1. monoclinic PbBaC4N4S4 (space group C2, no. 5): HSE06 (remark: doubtful: it includes the strain energy of another functional's geometry) energy relative to the composition-weighted average of PbC2N2S2 and BaC2N2S2 in their C2/c forms 4.858 meV/atom